First-principles data

r²SCAN gives Th solute atom at the [1-10]-axis Σ11 symmetric tilt CSL boundary on the (113) plane of fcc Ir (area per solute atom of 0.86 nm²) (remark: not checked against measurements) a free-surface segregation energy from a substitutional site in bulk Ir (negative if bound) (solute at its most stable site on either fracture surface) of -4.95 eV.

r²SCAN+rVV10 predicts that interfacial Th in the Ir(111)/two-layer graphene coincidence supercell (one solute atom per 0.83 nm², matched at 13:16 surface cells, rotated by 13.9°, graphene strained by -0.5% and -0.5%) (remark: not checked against measurements; an idealized interface, with no sites tried inside the graphene) has a free-surface segregation energy from a substitutional site in bulk Ir (negative if bound) (solute on the Ir fracture surface) of -4.70 eV.

r²SCAN predicts that Cl at the Ir(111)‖3C-SiC(111) coincidence interface, SiC being Si-terminated (area per solute 0.77 nm², supercell with 4:3 surface cells, rotation angle 30°, in-plane strains in SiC of 1.9% and 1.9%) (remark: not checked against measurements; an idealized interface, with no sites tried inside the SiC; the conductor would break within itself first) has a free-surface segregation energy from a substitutional site in bulk Ir (negative if bound) (solute on the Ir fracture surface) of -6.30 eV.

r²SCAN gives S at the coincidence boundary between Ir (111) and TiN (001) (area per solute 1.02 nm², supercell with 16:11 surface cells, rotation angle 4.3°, in-plane strains in TiN of 3.6% and 0.3%) (remark: not checked against measurements; an idealized interface, with no sites tried inside the TiN) a free-surface segregation energy from a substitutional site in bulk Ir (negative if bound) (solute on the TiN fracture surface) of -3.40 eV.

r²SCAN gives Si at the coincidence interface of Ir(111) with Ta-terminated WC-type TaN(0001) (one solute atom per 1.02 nm², matched at 16:13 surface cells, rotated by 13.9°, TaN strained by 2.7% and 2.7%) (remark: not checked against measurements; an idealized interface, with no sites tried inside the TaN; the host has moments that may be an artifact; the conductor would break within itself first) a free-surface segregation energy from a substitutional site in bulk Ir (negative if bound) (solute on the Ir fracture surface) of -0.93 eV.